First-principles data

excess hydrogen atom in a-TaN, in one cell, at the highest saddle of the easiest endless path, with nearby atoms N 1.31, Ta 1.90, Ta 2.38 Å away / DFT (r2SCAN) (remark: a learned potential made the glass) / partial charge on hydrogen from Bader analysis 0.01 e / partial atomic volume Ω_H (rough estimate) -1.2 Å^3 / largest displacement of any host atom (here N) 0.22 Å
NiSi (Pnma, #62), interstitial H atom, lowest-energy site, H coordinated by 3 Ni and 2 Si / DFT (r2SCAN) / q$_{Bader}$(H) -0.29 e / V$_{Bader}$(H) 3.2 Å^3
NiAl (Pm-3m, #221), H trapped at a vacancy of Al, H adjacent to 2 Ni and 2 Al, one Ni_Al antisite formed by Ni vacating its own site / DFT (r2SCAN) / q$_{Bader}$(H) -0.49 e / V$_{Bader}$(H) 5.0 Å^3
V_O+H complex in a-GaZnO with Ga:Zn = 2:1, q = 0, H–Ga = 1.62 and 1.75 Å, nearest O at 2.53 Å from H / DFT (r2SCAN) (remark: a learned potential made the glass) / Q$_{B}$(H) -0.47 e
excess hydrogen atom in a-Ti$_{35}$Si$_{22}$N$_{43}$, single supercell, lowest-energy position, d(Ti) = 1.82, 1.90, 2.07 Å / DFT (r2SCAN) (remark: a learned potential made the glass) / partial charge on hydrogen from Bader analysis -0.58 e / partial atomic volume Ω_H (rough estimate) 1.1 Å^3 / change in the cell's magnetic moment on adding H 0.07 μB / largest displacement of any host atom (here Ti) 0.07 Å
V_O+H complex in a-InGaO with In:Ga = 1:5, Ga–H configuration (1.58 Å), 2.60 Å between H and the closest O, charge state q = 0 / DFT (r2SCAN) (remark: a learned potential made the glass) / Q$_{B}$(H) -0.41 e
interstitial H in amorphous In-Zn oxide (In:Zn = 1:3), charge 0, with H bonded to Zn at 1.89 Å, Zn at 2.18 Å, and 2.19 Å from the nearest O / DFT (r2SCAN) (remark: a learned potential made the glass) / Q$_{B}$(H) -0.10 e
V_OH defect (one H inside an O vacancy) in a-In-Ga-Zn-O with In:Ga:Zn = 3:2:1, one H–Ga bond (1.64 Å) and one H–Zn bond (1.80 Å), first O neighbour of H at 2.60 Å, defect in the 0 charge state / DFT (r2SCAN) (remark: a learned potential made the glass) / Q$_{B}$(H) -0.44 e
O vacancy occupied by a single H atom in a-Ga$_{2}$O$_{3}$, q = 0, H–Ga = 1.56 and 2.17 Å, nearest O at 2.47 Å from H / DFT (r2SCAN) (remark: a learned potential made the glass) / Q$_{B}$(H) -0.47 e
amorphous gallium zinc oxide (Ga:Zn = 1:2 in atomic ratio) with interstitial hydrogen, q = 0, H–Zn = 1.73 and 1.92 Å, nearest O at 2.49 Å from H / DFT (r2SCAN) (remark: a learned potential made the glass) / Q$_{B}$(H) -0.22 e
excess hydrogen atom in a-Ti$_{37}$Al$_{27}$C$_{36}$, in one cell, at the highest saddle of the easiest endless path, with nearby atoms Al 1.78, Ti 1.89, Ti 2.19 Å away / DFT (r2SCAN) (remark: a learned potential made the glass) / partial charge on hydrogen from Bader analysis -0.82 e / partial atomic volume Ω_H (rough estimate) 1.8 Å^3 / largest displacement of any host atom (here Al) 0.13 Å
an O vacancy holding one H in amorphous In-Ga-Zn oxide (In:Ga:Zn = 10:1:1), charge 0, with H bonded to In at 1.87 Å, In at 1.95 Å, and 2.76 Å from the nearest O / DFT (r2SCAN) (remark: a learned potential made the glass) / Q$_{B}$(H) -0.47 e
V_OH defect (one H inside an O vacancy) in a-In-Ga-Zn-O with In:Ga:Zn = 4:2:3, one H–Ga bond (1.68 Å) and one H–Zn bond (1.91 Å), first O neighbour of H at 2.64 Å, defect in the 0 charge state / DFT (r2SCAN) (remark: a learned potential made the glass) / Q$_{B}$(H) -0.44 e
V_O–H complex with a single H in low-density a-InGaZnO$_{4}$ (density 4.75 g/cm³), one H–Ga bond (1.62 Å) and one H–In bond (2.19 Å), first O neighbour of H at 2.70 Å, defect in the 0 charge state / DFT (r2SCAN) (remark: a learned potential made the glass) / Q$_{B}$(H) -0.41 e
V_O+H complex in a-InZnO with In:Zn = 1:5, one H–Zn bond (1.67 Å) and one H–In bond (2.22 Å), first O neighbour of H at 2.82 Å, defect in the 0 charge state / DFT (r2SCAN) (remark: a learned potential made the glass) / Q$_{B}$(H) -0.45 e
Ir (Fm-3m), H migration by the interstitial mechanism, at the highest saddle for diffusion in three dimensions, H next to 3 Ir / DFT (r2SCAN) / q$_{Bader}$(H) -0.12 e / V$_{Bader}$(H) 2.2 Å^3